First-principles data

Crystal & Space group & System & Method & Result \\
\hline
ScYAlN$_{3}$ & #107 & - & PET-MAD-S 1.6+D3(BJ) (machine-learned potential) & lowest optical phonon at the zone centre (negative if imaginary) -235.4 cm⁻¹ \\
HfGeSi & #22 & - & PET-OMat-S (machine-learned potential) & lowest optical phonon at the zone centre (negative if imaginary) 103.2 cm⁻¹ \\
ZrW2 & Fd-3m & -3.6% biaxial strain in the (001) plane, other dimensions held & PW91 & lowest optical phonon at the zone centre (negative if imaginary) 134.4 cm⁻¹ \\
SiGe & #166 & (0001) biaxial strain, ε = +1% & GFN1-xTB (tight binding) & lowest optical phonon at the zone centre (negative if imaginary) 69.96 cm⁻¹ \\
wurtzite GaAs & - & (0001) biaxial strain, ε = -1.2% & PET-OMat-S+D3(BJ) (machine-learned potential) & lowest optical phonon at the zone centre (negative if imaginary) 44.88 cm⁻¹ \\
InGaSe2 & I222 & - & SevenNet-0 (machine-learned potential) & lowest optical phonon at the zone centre (negative if imaginary) -59.03 cm⁻¹ \\
PtS2 & - & sheet & PBEsol & lowest optical phonon at the zone centre (negative if imaginary) 298.3 cm⁻¹ \\
Co$_{2}$PtPd & #99 & - & SevenNet-l3i5 (machine-learned potential) & lowest optical phonon at the zone centre (negative if imaginary) 34.44 cm⁻¹ \\
Ca3NBi & Pm-3m & on the lattice of Sr3NBi & PET-OMAD-S (machine-learned potential) & lowest optical phonon at the zone centre (negative if imaginary) 59.53 cm⁻¹ \\
Mg2InAl3O8 & R-3m & - & SevenNet-l3i5 (machine-learned potential) & lowest optical phonon at the zone centre (negative if imaginary) 137.7 cm⁻¹ \\
GeSb$_{2}$S$_{4}$ & - & sheet & MACE-MPA-0 (machine-learned potential) & lowest optical phonon at the zone centre (negative if imaginary) 36.51 cm⁻¹ \\
BiSbS$_{3}$ & - & sheet & MACE-MPA-0 (machine-learned potential) & lowest optical phonon at the zone centre (negative if imaginary) 43.63 cm⁻¹ \\
Ge$_{5}$C$_{3}$ & #25 & - & GFN1-xTB (tight binding) & lowest optical phonon at the zone centre (negative if imaginary) 56.29 cm⁻¹ \\
Li$_{2}$ZrTeO$_{6}$ & #146 & (0001) biaxial strain, ε = +0.8% & PBE & lowest optical phonon at the zone centre (negative if imaginary) 160.0 cm⁻¹; mean electronic relative permittivity 4.371; long-wavelength refractive index (mean over directions) 2.091 \\
HfH2 & I4/mmm & on the lattice of TiH2 & PBEsol & lowest optical phonon at the zone centre (negative if imaginary) 1436 cm⁻¹ \\
In3Ga5N8 & P3m1 & - & PET-OMAD-S+D3(BJ) (machine-learned potential) & lowest optical phonon at the zone centre (negative if imaginary) 39.56 cm⁻¹ \\
Cs$_{2}$S$_{3}$ & #36 & (010) biaxial strain, ε = +2% & PBEsol & lowest optical phonon at the zone centre (negative if imaginary) 31.34 cm⁻¹ \\
RuCoAl2 & P4/mmm & +6.75% shear strain between [110] and [001] & r2SCAN & lowest optical phonon at the zone centre (negative if imaginary) 184.1 cm⁻¹ \\
SrPbHf$_{2}$O$_{6}$ & #225 & - & PBEsol & lowest optical phonon at the zone centre (negative if imaginary) -171.4 cm⁻¹ \\
VCoSi & F-43m & - & PET-OMat-S (machine-learned potential) & lowest optical phonon at the zone centre (negative if imaginary) 295.8 cm⁻¹ \\
HfTa$_{2}$W$_{2}$Cr & #12 & - & PET-OMat-S (machine-learned potential) & lowest optical phonon at the zone centre (negative if imaginary) 85.23 cm⁻¹ \\
TiNbMo$_{2}$ & #12 & sheared by +3% between the [001] and [010] axes & PET-OMat-S (machine-learned potential) & lowest optical phonon at the zone centre (negative if imaginary) 151.0 cm⁻¹ \\
HfGeSi$_{2}$O$_{8}$ & #119 & - & PBE & lowest optical phonon at the zone centre (negative if imaginary) -83.10 cm⁻¹ \\
GeSi$_{2}$ & #74 & - & LDA & lowest optical phonon at the zone centre (negative if imaginary) 105.8 cm⁻¹ \\